Simulation summary

amorphous In-Ga-O with In:Ga = 1:2, O atom (neighbours Ga at 1.86 Å (which has 5 O), Ga at 1.93 Å (5 O), In at 2.44 Å (6 O); 2.87 Å from the defect) at an O vacancy (charge +2; the missing O was bonded to 1 In and 2 Ga; nearest metals Ga at 2.1 Å, Ga at 2.4 Å, Ga at 2.8 Å, In at 3.2 Å and Ga at 3.4 Å), broadened by 1 eV, energy scale aligned to the experimental peak of ZnO; r2SCAN with a full core hole (remark: not checked against measurements; a learned potential made the glass; includes a lasting rearrangement of the glass); oxygen K-edge photoabsorption cross section at peak 1 of 4: 0.88 Mb; σ$_{abs}$ at O K-edge peak 2 of 4: 0.88 Mb; absolute height of the 3rd of 4 oxygen K-edge absorption peaks: 0.70 Mb; O K-edge XAS peak cross-section (peak 4 of 4): 0.44 Mb
amorphous In-Ga-O with In:Ga = 1:5, mean spectrum of 8 random O atoms, quenched structure 7, no defects, broadening of 1 eV, energy axis shifted so the ZnO peak matches experiment; LAK with a full core hole on r2SCAN geometries (remark: not checked against measurements; a learned potential made the glass); O K-edge peak absorption cross section (single peak): 0.99 Mb
amorphous Ga-Zn-O with Ga:Zn = 1:5, O atom (of a hydroxyl; neighbours Ga at 1.93 Å (which has 4 O), Zn at 2.07 Å (4 O), Zn at 2.31 Å (5 O); H at 0.969 Å; 0.97 Å from the defect) at interstitial H (charge +1; as a hydroxyl; nearest metals Ga at 2.5 Å, Zn at 2.6 Å, Zn at 2.9 Å, Zn at 2.9 Å and Zn at 3.0 Å), broadened by 1 eV, energy scale aligned to the experimental peak of ZnO; r2SCAN with half a core hole (remark: not checked against measurements; a learned potential made the glass); oxygen K-edge photoabsorption cross section at peak 1 of 2: 1.32 Mb; σ$_{abs}$ at O K-edge peak 2 of 2: 1.19 Mb
amorphous In-Ga-Zn-O (In:Ga:Zn = 2:3:1), O atom (neighbours Ga at 1.87 Å (which has 4 O), Zn at 1.89 Å (4 O), In at 2.15 Å (6 O), In at 2.20 Å (6 O); 3.97 Å from the defect) at an O vacancy (charge 0; the missing O was bonded to 1 In and 2 Ga; nearest metals In at 1.3 Å, Ga at 1.8 Å, Ga at 2.4 Å, In at 3.3 Å and Zn at 3.5 Å), broadened by 1 eV, energy scale aligned to the experimental peak of ZnO; r2SCAN with half a core hole (remark: not checked against measurements; a learned potential made the glass); oxygen K-edge photoabsorption cross section at peak 1 of 2: 1.03 Mb; σ$_{abs}$ at O K-edge peak 2 of 2: 0.97 Mb